Computed values

Compound, Symmetry, Case, Theory, Remark, Result
Rb2LiRhBr6, P-3m1, -, r2SCAN+SOC, doubtful: it includes the strain energy of another functional's geometry, E_f -1.51 eV atom⁻¹
Ti4N, Cmmm, "neutral Ti vacancy (V_Ti) (15-fold site), 30 atoms per supercell", DFT-r2SCAN, -, D(E) averaged from about 0.4 eV below to about 0.4 eV above E_F 0.923 states/eV per atom
stannite Cu2ZnGeS4, I-42m, "Fe substituting for Cu, 1 in 10", DFT-r2SCAN, -, substitution energy E_sub 0.56 eV
Ca3Al2Si2, Immm, -, HSE12, -, calculated bandgap 0.00 eV
Ti5Pd, Cmmm, "Ta substituting for Ti (site 2 of 3), 1 in 20", SOGGA, -, D(E) averaged from about 0.4 eV below to about 0.4 eV above E_F 1.471 states/eV per atom
Zr2TaNbTe8, P-3m1, -, DFT-r2SCAN, -, D(E) averaged from about 0.4 eV below to about 0.4 eV above E_F 0.463 states/eV per atom
Ta2W3S5Se5, Cm, "neutral S-on-Se antisite (site 1 of 5), 30-atom cell", optB88-vdW, -, D(E) averaged from about 0.4 eV below to about 0.4 eV above E_F 0.252 states/eV per atom
Fe2Co3, -, "(0001) film, about 8 Å thick ({111} on the underlying cubic axes), with Pd for the outermost Co", optB88-vdW, -, D(E) averaged from about 0.2 eV below to about 0.2 eV above E_F 0.838 states/eV per atom; spin polarisation near the Fermi level -69.78 %; largest on-site spin moment 2.940 μB
MnSn2SbO8, Cmmm, "neutral O vacancy (V_O) (next to 1 Mn, 1 Sb and 1 Sn), 24 atoms per supercell", AM05, -, D(E) averaged from about 0.4 eV below to about 0.4 eV above E_F 0.093 states/eV per atom; spin polarisation near the Fermi level 92.88 %; total magnetic moment per cell 8 μB; largest on-site spin moment 3.572 μB
ZrNbMn4, F-43m, "neutral Nb antisite on the Mn site (Nb_Mn), 24-atom simulation cell, with respect to the elemental phases", r2SCAN+rVV10, -, E_form 0.43 eV
rhenium trioxide (ReO3), P6/mmm, "(10-10) slab, 9.3 Å thick layer", DFT-HSE06, -, D(E) averaged from about 0.2 eV below to about 0.2 eV above E_F 0.204 states/eV per atom
Zr2Ti4VN7, Imm2, -, DFT-r2SCAN, -, lattice parameter a 3.066 angstrom; b-axis length 4.342 angstrom; lattice parameter c 21.41 angstrom